DFT results

## low-density non-crystalline InGaZnO₄ (mass density 5.53 g/cm³), O atom (bonded to 3 Ga; 2.83 Å from the defect) at interstitial H (charge +1; as a hydroxyl; nearest metals Ga at 2.4 Å, In at 2.7 Å, Ga at 2.8 Å, Zn at 2.9 Å and In at 3.5 Å)
r2SCAN results
remark: such values missed their lab check; a learned potential made the glass
quadrupole coupling C_Q of ¹⁷O: -4.16 MHz
field-gradient asymmetry η: 0.87